First-principles data

crystal  symmetry  case  functional  result
BeSiAs2  P-4m2  -  DD-RSH-CAM with spin-orbit coupling  calculated band gap E_g 1.2 eV
cubic BaZrO3  Pm-3m  wavelength: 243, thickness: 2000, diameter: 80, bias: 5, gap: HSE06, bands: semilocal  AMSET (on r2SCAN's bands)  μ_e in the photodiode 44.8 cm² V⁻¹ s⁻¹; photodiode hole mobility μ_h 6.9 cm² V⁻¹ s⁻¹
FeN  F-43m  -  r2SCAN  formation energy per atom -0.1 eV per atom
Mg4BeSi10O25  Cmme  -  LDA, of the electrons alone, at long wavelengths  RI 1.528; optical birefringence 0.032
Ta2Mn3Si  P63/mmc  -  r2SCAN  maximum magnetic moment on an individual atom 2.00 μB; saturation magnetic polarisation J_s 0.00 T; magnitude of the spin polarisation P at the Fermi energy 0.00 %; E(lowest non-FM order) − E(FM) -20 meV per magnetic atom
(110) LaRuB4 surface  Pbam  -  r2SCAN  surface energy γ 2.2 J m-2
CsNaGd2S4  R-3m  temperature: 300  Boltzmann equation in r2SCAN+rVV10  average relative linewidth ⟨Γ/ω⟩ at 300 K from the r2SCAN phonon Boltzmann equation 1.78 %; Wigner coherence term as a fraction of the total lattice thermal conductivity at 300 K (r2SCAN, Boltzmann transport) 2.59 %
Pd3Cu12Si4  I-43d  -  r2SCAN, from the Fermi surface  mean free-carrier plasma frequency ω_pl 2.50 eV
InAl4Bi2Sb3  I-4m2  -  HSE06+D3  net magnetization 0.0 μB per atom
Sr3Ga2P4  C2/c  -  r2SCAN  calculated band gap E_g 1.4 eV
CoSbSe  P213  -  r2SCAN+rVV10  G-modulus 88 GPa; elastic modulus 210 GPa
(21-30) ReB2-type WB2 surface  -  -  r2SCAN  electron work function 4.4 eV
tetragonal MgH2  -  -  DD-RSH-CAM  calculated E_g^dir − E_g (DD-RSH-CAM) 0.97 eV
Sc5SiS4  I4/m  spin-orbit: if heavy  r2SCAN  r2SCAN resistivity of a square wire of width 8 nm at 300 K, including any spin-orbit correction 29.8 micro-ohm cm
BSF  P63mc  -  HSE06+D3, of the electrons alone, at long wavelengths  RI 1.943; optical birefringence 0.533
Ge4O3Se5  P2  -  Meep, on r2SCAN with the gap of HSE06  polarization extinction ratio (PER) of the wire grid at 193 nm 38.7 dB; pass-axis transmittance of the wire grid at 193 nm 26 %